Calculated properties

Q: What does PET-OMat, anharmonic (SCPH), at 300 K, on a structure that the potential relaxed and DFT didn't give for Ba2Pt2BCl2 (space group I4/mmm) (temperature: 300)?
A: The SCPH atomic volume at 300 K using a machine learning interatomic potential is 25.46 Å³/atom.